First-principles data

We ran AM05 on V5W3Pd4 in I4mm (I4mm order with 33% unlike pairs) and found that its density of states within about 0.4 eV of the Fermi level is 0.832 states/eV per atom.